Calculated properties

Task: estimate the MACE-MPA-0 (machine-learned potential) result for Zn₂CuO₃ in P6₃mc, hexagonal.
Answer: elastic constant C44 23.36 GPa, Poisson's ratio (Hill average) 0.396, longitudinal speed of sound in a polycrystal 5.470 km/s, transverse speed of sound in a polycrystal 2.269 km/s and elastic Debye temperature 331.8 K

Task: estimate the DFT-PBE result for a freestanding sheet of ordered WSe₁.₅Te₀.₅ (remark: doubtful).
Answer: ionization potential 5.18 eV

Q: What does DFT-PBEsol give for Al₄CuAg in P4/mmm, tetragonal?
A: The density of states within about 0.2 eV of the Fermi level is 0.310 states/eV per atom.

Q: What does rev-vdW-DF2 give for CdCl2-type NiCl2 in R-3m (-1% biaxial strain in the (0001) plane)?
A: The strain normal to the (0001) plane is 0.650 %.

Task: estimate the PBE+U result for Mn₄Rb₂O₉ in P4₂/m, tetragonal.
Answer: magnetic moment 0.80 μB/atom

As measured, PtAs2 (Pa-3) has a band gap of 0.8 eV (polycrystal, thermal gap, approximate, sintered sample, from 700-1000 K data, resistivity vs temperature).
Task: estimate the DFT-HSE06 result for platinum diarsenide in C2/c, monoclinic.
Answer: calculated band gap 0.96 eV

Experiment gives Sn (phase not stated) a Debye temperature of 200 K (metallic tin).
Task: estimate the DFT-PBEsol result for bct tin in I4/mmm, tetragonal.
Answer: elastic Debye temperature 152.9 K

As measured, SiO2 (quartz, P3121) has a band gap of 9.0 eV (approximate).
Q: What does HSE06@PBE give for silica in P1, triclinic?
A: The calculated band gap is 7.54 eV.

Q: What does DFT-PBEsol give for Fe₂InAgTe₄ in I4̄2m, tetragonal (-1.5% biaxial strain parallel to (001))?
A: The lattice constant a is 6.048 Å, the lattice constant c is 12.49 Å, the density is 6.142 g/cm³, the mean distance to the nearest neighbour is 2.592 Å, the shortest distance from Fe to its first shell of neighbours is 2.530 Å and the longest distance from Fe to its first shell of neighbours is 2.530 Å.

Q: What does DFT-PBE give for CdHgSeTe in R3m, rhombohedral?
A: The density of states within about 0.2 eV of the Fermi level is 0.528 states/eV per atom and the mean Fermi velocity is 4.792 10⁵ m/s.

Task: estimate the DFT-r2SCAN result for AlGa₆Sb₇ in R3, rhombohedral (remark: doubtful: it includes the strain energy of another functional's geometry).
Answer: formation energy -0.23 eV/atom

Q: What does DFT-PBE give for AlPt₃ in Pm3̄m, cubic?
A: The volume is 15.0 Å³/atom.

Task: estimate the DFT-PBEsol result for ordered Sn₀.₅Si₀.₅O₂ in I4̄, tetragonal (biaxially strained by +1% in the (110) plane, cell otherwise fixed) (remark: without LO-TO splitting).
Answer: highest zone-center phonon 939 cm-1

Q: What does rVV10 give for NiPS₄ in C2/m, monoclinic?
A: The formation energy is -0.32 eV/atom.

Q: What does DFT-r2SCAN give for Sn₂NaAs₂ in R3̄m, rhombohedral (+1.5% biaxial strain parallel to (0001))?
A: The strain normal to the (0001) plane is -0.921 %.

Q: What does GFN1-xTB (tight binding) give for AlGaInAs₃ in Fdd2, orthorhombic?
A: The volume is 23.5 Å³/atom.